Computed values

1. Sn3InAu10Co2 in Cm: HSE06 hybrid DFT magnetic moment per atom 0.2 μ_B/atom
2. triclinic WCuO4: AM05 (remark: not the ground state) magnetic moment per atom 0.0 μ_B/atom